compound & symmetry & system & method & remark & electron effective mass [m_e] \\
\hline
InGa5N6 & Cm & +2% biaxial strain in the (001) plane, other dimensions held & GGA-PBE & - & 0.10 \\
YGa2N3 & P3m1 & - & r²SCAN & - & 0.17 \\
matlockite (PbFCl) & No. 129 & at 6 GPa & GGA-PBE & - & 0.39 \\
YScN2 & Fd-3m & - & SCAN & - & 0.20 \\
trigonal AgNaCl$_{2}$ & No. 156 & - & GGA-PBEsol & - & 0.38 \\
monoclinic SnC$_{3}$O$_{8}$ & No. 5 & - & GGA-PBE & - & 0.67 \\
tetragonal Al$_{2}$BiLaO$_{6}$ & No. 121 & at 1.5 GPa & GGA-PBE & - & 0.31 \\
WMoTe4 & P-6m2 & -2.25% biaxial strain in the (0001) plane, other dimensions held & DFT-LDA & - & 0.39 \\
Al3Se2S & Cm & - & PBE+D3(BJ) & doubtful & 0.45 \\
orthorhombic ordered Ge$_{0.25}$Si$_{0.75}$ & No. 25 & at 1 GPa & GGA-PBE & doubtful & 0.33 \\
α-berlinite (aluminium orthophosphate) & - & biaxial ε$_{∥}$ = -2%, (0001) plane & DFT-LDA & - & 0.51 \\
tetragonal AlIn$_{6}$P$_{7}$ & No. 119 & - & DFT-LDA & - & 0.08 \\
Th2CeO6 & Immm & +1.6% uniaxial strain along [001] & r2SCAN+D4 & doubtful & 5.79 \\
α-disodium carbonate & - & biaxial ε$_{∥}$ = +4.5%, (0001) plane & WC & - & 0.60 \\
monoclinic ordered Si$_{0.5}$Ge$_{2.5}$N$_{4}$ & No. 9 & biaxial ε$_{∥}$ = -1.6%, (001) plane & r²SCAN & - & 0.31 \\
wurtzite boron nitride & - & - & PBEsol+D3(BJ) & - & 0.41 \\
cubic AuCa$_{2}$N & No. 225 & at 10 GPa & AM05 & doubtful: the gap is so narrow that the bands may be inverted & 0.12 \\
hexagonal YPO4 & P6222 & - & TPSS & - & 0.64 \\
InAl2GaP3Sb & P1 & on the lattice of InAl2GaAs3Sb & r²SCAN & - & 0.11 \\
y-YPS & - & +2% uniaxial deformation along [100], cell otherwise fixed & GGA-PBE & - & 0.48 \\
orthorhombic ordered Si$_{0.5}$Ge$_{0.5}$ & No. 53 & biaxial ε$_{∥}$ = -1%, (001) plane & GGA-PBEsol & doubtful: the gap is so narrow that the bands may be inverted & 0.26 \\
MgZnSn4O10 & Amm2 & - & GGA-PBE & - & 0.24 \\
monoclinic ordered Hf$_{0.75}$Ti$_{0.25}$S$_{2}$ & No. 10 & - & PBE+D3(BJ) & doubtful & 0.58 \\
tetragonal HfBa$_{3}$O$_{5}$ & No. 140 & - & DFT-LDA & - & 1.07 \\
orthorhombic Zr$_{2}$SrBaO$_{6}$ & No. 44 & at 20 GPa & r²SCAN & - & 0.66 \\
rhombohedral scandium sesquioxide & No. 160 & ε_[11-20] = -2.4%, uniaxial & r²SCAN & - & 0.84 \\
trigonal elemental sulfur & No. 154 & - & vdW-DF-C09 & - & 0.60 \\
orthorhombic ordered Ge$_{0.25}$Si$_{0.75}$O$_{2}$ & No. 47 & - & DFT-LDA & - & 0.51 \\
In2GaAl3N6 & P31m & +2.4% uniaxial strain along [0001] & RPBE & - & 0.17 \\
beta-MgCl2 & P-3m1 & +0.5% biaxial strain in the (0001) plane & r2SCAN+D3(BJ) & - & 0.38 \\
MgSnS2 & P4/nmm & at 4 GPa & r2SCAN+rVV10 & - & 0.58 \\
Al2B4N5P & Cm & - & rev-vdW-DF2 & - & 0.79 \\